First-principles data

| Compound | System | Theory | Remark | Result | expt. |
|---|---|---|---|---|---|
| orthorhombic Ag3Sn(001)/orthorhombic MgTe2O5(010) | - | r²SCAN+rVV10 | - | closest atomic contact across the interface 2.38 Å; dipole potential step across the interface -0.16 eV | - |
| In0.1875Ga0.8125Sb/aluminum antimonide heterojunction grown on InAs(001) | - | HSE06 with spin–orbit coupling | - | conduction band offset of the second layer with respect to the first layer 0.467 eV; valence band offset of the first layer with respect to the second layer 0.514 eV; calculated band gap Eg of the first layer 0.439 eV; calculated band gap Eg of the second layer 1.419 eV | - |
| largely disordered MoTl on amorphous HfO2 with 4.5 O/nm² between them | - | r²SCAN | a learned potential made the glass; this method failed its lab check | effective gate work function φm,eff 4.541 eV | - |
| hexagonal titanium(0001)/silica(101) [P4_12_12] | - | r²SCAN+rVV10 | - | closest atomic contact across the interface 2.07 Å; dipole potential step across the interface -1.21 eV | - |
| titanium disilicide (010) [Cmcm]/orthorhombic strontium bismuth tantalate (100) | - | r²SCAN+rVV10 | - | closest atomic contact across the interface 1.76 Å; dipole potential step across the interface -1.64 eV | - |
| F-43m TiNiSn(110) on I-42d AgInSe2(110) | - | r²SCAN+rVV10 with HSE06 band edges | - | valence band offset of the film with respect to the substrate 0.55 eV; conduction band offset of the film with respect to the substrate 0.26 eV | - |
| 1L h-BN contacted by Td-MoTe2 | - | r²SCAN+rVV10 | - | unrelaxed W_sep 0.257 J/m²; vertical separation dz at the interface 3.502 Å; work function Φ of the contact 4.698 eV; sheet-induced vacuum level shift -0.188 eV | - |
| zinc oxide/Mg0.125Zn0.875O heterojunction grown on In0.125Ga0.875N(0001) | - | HSE06 with spin–orbit coupling | this method failed a lab check: barrier for holes | valence band offset of the first layer with respect to the second layer 0.103 eV | - |
| Cu3Au-type PaIr3(100) on L-Mg2NF(001) | - | r²SCAN+rVV10 with HSE06 band edges | this method failed a lab check: a barrier's change between two metals on one substrate | Schottky barrier to the conduction band 2.17 eV; Schottky barrier to the valence band 1.50 eV | - |
| Ccce AuSn4(010) on Pnnm FeSe2(010) | - | r²SCAN+rVV10 | - | closest atomic contact across the interface 2.54 Å; dipole potential step across the interface -0.53 eV | - |
| GeBi2Te4/copper tungsten sulfide van der Waals heterostructure | - | r²SCAN+rVV10 with HSE06 band edges | this method failed a lab check: barrier for holes | valence band offset of the bottom layer with respect to the top layer -0.939 eV | - |
| orthorhombic calcium zirconate (100)/monoclinic strontium pyroborate (001) | - | r²SCAN+rVV10 | - | work per unit area to separate the interface into two free surfaces 1.46 J/m²; closest atomic contact across the interface 2.23 Å; dipole potential step across the interface 1.89 eV | - |
| amorphous zirconia with a SnTa overlayer | - | r²SCAN | a learned potential made the glass; this method failed a lab check: effective work function on HfO₂ | effective gate work function φm,eff 4.313 eV | - |
| LaCu2 deposited on 6H-SiC(000-1) | - | r²SCAN | - | interfacial energy per unit area (γ_int) 1.21 J/m² | - |
| gallium nitride/aluminum nitride heterojunction grown on Al0.875Ga0.125N(0001) | - | HSE06 with spin–orbit coupling | - | conduction band offset of the second layer with respect to the first layer 1.402 eV; calculated band gap Eg of the first layer 3.318 eV; calculated band gap Eg of the second layer 5.566 eV | the interface of AlN with GaN: conduction band offset 2.1 eV (AlN's edge is the higher) |
| Si(110)/NiSi2(110) heterointerface with P atoms occupying Si sites | 2D concentration of 1.59×10¹⁴ atoms per cm² | r²SCAN | a nearly equal site gives another shift; an idealized interface; this method failed its lab check | impurity energy at the interface relative to the Si interior -0.52 eV; dopant energy at the interface relative to that in bulk NiSi2 -0.81 eV; relative solute energy in bulk NiSi2 (solute in bulk Si taken as zero) 0.29 eV; ΔφBn, doped minus clean interface -0.27 eV | - |
| hexagonal aluminum nitride (11-20)/tetragonal hafnium oxide (100) heterojunction | - | r²SCAN+rVV10 with HSE06 band edges | - | valence band offset of the film with respect to the substrate 1.35 eV; conduction band offset of the film with respect to the substrate 0.69 eV | - |
| chalcopyrite magnesium germanium arsenide (100)/tetragonal AlGaAs2(001) [zincblende (100)] heterojunction, fit 3 | - | r²SCAN+rVV10 | not checked against measurements | valence band offset of the film with respect to the substrate -0.06 eV; conduction band offset of the film with respect to the substrate -0.21 eV | - |
| Nb3Au deposited on Ga2AsP(110) | - | r²SCAN | - | interfacial energy per unit area (γ_int) 0.62 J/m² | - |
| loellingite iron diarsenide (101)/tetragonal Rb2HgO2(001) heterojunction | - | r²SCAN+rVV10 with HSE06 band edges | - | valence band offset of the film with respect to the substrate 0.33 eV; conduction band offset of the film with respect to the substrate -1.74 eV | - |
| 1L lead iodide contacted by vanadium nitride (100) | - | r²SCAN+rVV10 with HSE06 band edges | this method failed a lab check: a barrier's change between two contacts, against spectra | Schottky barrier to the valence band 2.904 eV | - |
| orthorhombic ScAlN2(110)/cubic iron(110) | - | r²SCAN+rVV10 | this method missed its lab check | film's static dielectric constant along the surface normal 10.3 | - |
| ScCu2Ga deposited on InAlAs2(001) | - | r²SCAN | - | interfacial energy per unit area (γ_int) -0.04 J/m² | - |
| β-Ta2N(11-2-1)/cubic LiZn(110) | - | r²SCAN+rVV10 | - | work per unit area to separate the interface into two free surfaces 2.45 J/m²; closest atomic contact across the interface 2.04 Å; work function difference (film minus the substrate) 0.45 eV | - |
| monoclinic magnesium tungstate (010)/cubic indium antimonide (110) | - | r²SCAN+rVV10 | - | work per unit area to separate the interface into two free surfaces 0.24 J/m²; closest atomic contact across the interface 3.03 Å; dipole potential step across the interface 0.16 eV | - |
| fcc thorium(111)/cubic tetrairon nitride (111) | - | r²SCAN+rVV10 | - | work per unit area to separate the interface into two free surfaces 3.64 J/m²; closest atomic contact across the interface 2.13 Å; work function difference (film minus the substrate) -2.07 eV | - |
| BiGaO3/Ca0.5Pb0.5Hf0.75Ti0.25O3 heterojunction grown on KTaO3(001) | - | a dielectric-dependent hybrid with spin–orbit coupling | this method failed a lab check: barrier for electrons | conduction band offset of the second layer with respect to the first layer 0.597 eV | - |
| P3121 GeO2(10-10) on P3121 AlPO4(10-10) | - | r²SCAN+rVV10 | - | closest atomic contact across the interface 1.70 Å | - |
| I41/a CaWO4(001) on R-3c InF3(10-14) | - | r²SCAN+rVV10 with HSE06 band edges | - | valence band offset of the film with respect to the substrate 1.94 eV; conduction band offset of the film with respect to the substrate 1.08 eV | - |
| ruthenium diboride deposited on 4H-SiC(0001) | - | r²SCAN with HSE06 band edges | this method failed its lab check | Schottky barrier to the conduction band 2.02 eV; Schottky barrier to the valence band 1.12 eV | - |
| amorphous hafnium silicate with a crystalline Nb3W overlayer, with 2 interfacial O atoms per nm² | - | r²SCAN | a learned potential made the glass | work function of the separated electrode 3.782 eV; rigid work of separation 2.173 J/m² | - |
| hexagonal hafnium diboride (11-20) on monoclinic lead sesquioxide (10-2) | - | r²SCAN+rVV10 with HSE06 band edges | this method failed a lab check: a barrier's change between two metals on one substrate | Schottky barrier to the conduction band 0.21 eV; Schottky barrier to the valence band 1.78 eV | - |